Compound; Symmetry; System; Method; Remark; Result
theta-CuGa2; -; -; OFR2; -; DOS within ~0.4 eV of E_F 0.260 states/eV per atom
Sc2AuAl3; R-3m; neutral C interstitial, 24-atom cell; HSEsol; -; DOS within ~0.4 eV of E_F 0.442 states/eV per atom
La8 Pd5 Pt1; I-4, No. 82; Li_Pd center (site 1 of 2), 1 of 10 replaced; r2SCAN; -; DOS within ~0.4 eV of E_F 0.967 states/eV per atom
Al6 Cu3 Ru1; P3m1, No. 156; -; LDA; -; DOS within ~0.4 eV of E_F 0.221 states/eV per atom
Au1 Pd9 Ta2; P4/mmm, No. 123; neutral Pd_Ta center, 24-atom simulation cell; r2SCAN; -; DOS within ~0.4 eV of E_F 0.639 states/eV per atom
Pt1 Rh1 Sc1 Y1; P4mm, No. 99; neutral Sc_Y center, 32-atom simulation cell; HISS; -; DOS within ~0.4 eV of E_F 0.411 states/eV per atom
Ba1 O12 W4; Im-3m, No. 229; -; r²SCAN+D3(BJ); doubtful: the k-mesh, or the interpolation on it, may be too coarse; DOS within ~0.4 eV of E_F 0.163 states/eV per atom
Co4Ni2Cu; P3m1; -; r2SCAN; -; "DOS within ~0.4 eV of E_F 0.806 states/eV per atom; spin polarization near E_F -65.78 %; modulus of rigidity (Hill average) 93.49 GPa; VRH Young's modulus 244.3 GPa; C11 373.9 GPa; C12 167.4 GPa"
In3 Pd2 Sr2; C2/m, No. 12; Sn_In center (4-fold site), 1 of 12 replaced; PBEsol; -; DOS within ~0.4 eV of E_F 0.495 states/eV per atom
paolovite (Pd2Sn); -; -; r2SCAN; -; DOS within ~0.4 eV of E_F 0.330 states/eV per atom
Hf3 Te2; I4/mmm, No. 139; Mg_Hf center (13-fold site), 1 of 15 replaced; r2SCAN; -; DOS within ~0.4 eV of E_F 0.498 states/eV per atom
Ba1 Ge2 Ni1 Sn1; Fmm2, No. 42; -; r2SCAN; -; DOS within ~0.4 eV of E_F 0.400 states/eV per atom
Cu6 Pd6 Y1; C2/m, No. 12; neutral B_i center, 26-atom simulation cell; SG4; -; DOS within ~0.4 eV of E_F 0.354 states/eV per atom
La6In2CO; Fm-3m; -; BEEF-vdW; -; DOS within ~0.4 eV of E_F 0.644 states/eV per atom
Hf3NbCo8; R3m; -; r²SCAN+rVV10; -; "DOS within ~0.4 eV of E_F 0.896 states/eV per atom; spin polarization near E_F -6.47 %; max. atomic spin moment m_s 1.442 μB"
C2 Hf1 N2 Ti3; P4mm, No. 99; Mo_Ti center (site 1 of 3), 1 of 12 replaced; TASK; -; DOS within ~0.4 eV of E_F 0.291 states/eV per atom
Bi1 O4 Pd2; P-1, No. 2; -; r2SCAN; -; DOS within ~0.4 eV of E_F 0.212 states/eV per atom
K2RuF6; P-3m1; -; LDA; -; "DOS within ~0.4 eV of E_F 0.457 states/eV per atom; spin polarization near E_F -97.95 %; max. atomic spin moment m_s 1.434 μB"
Bi1 C2 Ga1 Sc4; P-6m2, No. 187; neutral V_Sc center (site 1 of 2), 32-atom simulation cell; WC; -; DOS within ~0.4 eV of E_F 0.504 states/eV per atom
pentatungsten trisilicide; C2/c, No. 15; Ag_W center (15-fold site), 1 of 20 replaced; HSE12s; -; DOS within ~0.4 eV of E_F 0.419 states/eV per atom
Mo7 Pt3 W2; Pm, No. 6; -; TM; -; DOS within ~0.4 eV of E_F 0.820 states/eV per atom
Ba2 Ga6 Ir1 Ru1; Fm-3m, No. 225; Au_Ru center, 1 of 4 replaced; HSE06; -; DOS within ~0.4 eV of E_F 0.283 states/eV per atom
Au2 F8 Sb1; C2/m, No. 12; -; LDA; -; DOS within ~0.4 eV of E_F 0.148 states/eV per atom
Al8 Y1 Zr3; R3m, No. 160; -; LDA; -; DOS within ~0.4 eV of E_F 0.402 states/eV per atom
Al1 Cu1 Ni1 Zr1; P-3m1, No. 164; neutral Zr_Cu center, 32-atom simulation cell; HSE06; -; DOS within ~0.4 eV of E_F 0.417 states/eV per atom
Au4 Sc1 Zn3; P4/mmm, No. 123; neutral V_Zn center (site 3 of 3), 32-atom simulation cell; HSE06; -; DOS within ~0.4 eV of E_F 0.310 states/eV per atom
SrSb2; P21/m; -; r2SCAN; -; DOS within ~0.4 eV of E_F 0.221 states/eV per atom
Ag5 Mg5 Zn2; C2/m, No. 12; -; r²SCAN+SOC; -; DOS within ~0.4 eV of E_F 0.292 states/eV per atom
Ta3NbPt4Si4; Pm; -; OFR2; -; DOS within ~0.4 eV of E_F 0.523 states/eV per atom
Pd17 Ta1 Ti9; I4mm, No. 107; -; r2SCAN; -; DOS within ~0.4 eV of E_F 0.668 states/eV per atom
Co3 La7 Y1; P3, No. 143; -; PBEsol; -; DOS within ~0.4 eV of E_F 1.183 states/eV per atom
C3 Ge1 Si3 Sn1; P3m1, No. 156; P_Si center (site 2 of 6), 16.7% P doping; PBEsol; -; DOS within ~0.4 eV of E_F 0.180 states/eV per atom